Calculated properties

formula; symmetry; functional; remark; hole effective mass (harmonic mean over directions) [mₑ]
NaTlSSe; I212121; BLYP; doubtful: it relaxed to a cell whose proportions differ from the given one's by over 8%; 0.541
CaLaAgS3; P21/m; rSCAN; doubtful; 1.102